r²SCAN+rVV10 gives SrAgCrTe3 (P21/m) a m_e* along c of 0.53 mₑ and an electron effective mass along b of 0.67 mₑ.
r²SCAN+rVV10 gives C12H10Br2N2 (P2_1/c) a ratio of bulk modulus to shear modulus of 2.57, a v_l of 3.13 km s⁻¹, a shear wave velocity of 1.59 km s⁻¹, a Debye-averaged speed of sound of 1.78 km s⁻¹, a T_Debye of 240 K and a minimum lattice thermal conductivity κ_min of 0.72 W/m-K.
DFT-r2SCAN predicts that Y8Ru3Au2 (Cmmm) has an avg. Bader charge (Y) of 1.46 e, an avg. Bader charge (Ru) of -2.31 e and an avg. Bader charge (Au) of -2.38 e.
DFT-r2SCAN gives Ba3Ag2Ge2 (C2/m) a V_zz(Ag) of 16.0 ×10²¹ V/m², an EFG asymmetry parameter η at the Ag site of 0.52, a V_zz(Ge) of 6.87 ×10²¹ V/m², an EFG asymmetry parameter η at the Ge site of 0.78, a Ge quadrupolar coupling magnitude of 32.6 MHz and a highest ν_NQR(Ge) of 5.15 MHz.